{"compound": "Co2TiO6", "space_group": "P21/c", "system": "(11-1) surface", "method": "DFT-r2SCAN", "work function [eV]": 7.1}
{"compound": "CdIn(100)", "space_group": "No. 123", "method": "r2SCAN+rVV10", "work function [eV]": 4.1}
{"compound": "ScGaAl2(112)", "space_group": "No. 123", "method": "DFT-r2SCAN", "work function [eV]": 3.9}
{"compound": "YZr2N3(01-12)", "space_group": "No. 164", "method": "DFT-r2SCAN", "work function [eV]": 1.8}
{"compound": "TaBeB(11-24)", "space_group": "No. 194", "method": "DFT-r2SCAN", "work function [eV]": 4.5}
{"compound": "HoScPd(102)", "space_group": "No. 62", "method": "DFT-r2SCAN", "work function [eV]": 2.9}
{"compound": "Ca2Sc4SiS5(11-2)", "space_group": "No. 10", "method": "DFT-r2SCAN", "work function [eV]": 2.8}
{"compound": "Y3N2S(01-13)", "space_group": "No. 164", "method": "DFT-r2SCAN", "work function [eV]": 2.5}